Simulation summary

r2SCAN+rVV10 predicts that a C atom (in C8H8O2Ru; bonded to O and Ru, and to 3 W of the surface; one of 2 alike) of reacted tricarbonyl(1,3-cyclohexadiene)ruthenium (split into C8H8O2Ru (on W) and CO (on W)) on adsorbate-free W (110) facet (areal coverage of 0.88 per square nanometer) (remark: other products may be lower) has a bond length C-O of 1.33 Å, a bond length C-Ru of 2.05 Å, a shortest bond length C-W (to the surface) of 2.13 Å, a longest bond length C-W (to the surface) of 2.31 Å and a height above the adsorbate-free surface's top heavy atom of 1.5 Å.
ωB97X-D3(BJ) gives the gas-phase reaction Si(OCH3)3(CH2CH2CH3) + Si(OH)2(OSiH3)2 → Si(OCH3)2(CH2CH2CH3)(OSi(OH)(OSiH3)2) + CH3OH (second reactant: a molecular model of a geminal silanol; surface modeled: silica) a reaction entropy at 298 K and 1 bar of -53.4 J/(mol K) and a zero-point contribution to the reaction enthalpy of 3.2 kJ/mol.
r2SCAN-D4//ωB97X-D3(BJ) predicts that the gas-phase dissociative electron attachment e⁻ + Ta(NtBu) → Ta + NtBu⁻ (remark: not checked against measurements; an atom's spin-orbit lowering may be too small) has a thermochemical threshold energy at 0 K of 5.43 eV.
r2SCAN ΔSCF on r2SCAN+rVV10 geometries gives an Al atom (bonded to 3 Br) of gaseous aluminium tribromide (AlBr3) (in the isolated-molecule limit) (remark: its lab check passed, but lacked some of these elements) a core-level Al 2p3/2 binding-energy shift (relative to Al bonded to 3 Cl in gaseous AlCl3) of -0.36 eV, an initial-state part of the Al 2p3/2 shift (relative to Al bonded to 3 Cl in gaseous AlCl3) of 0.09 eV and a final-state (screening) part of the Al 2p3/2 shift (relative to Al bonded to 3 Cl in gaseous AlCl3) of -0.45 eV.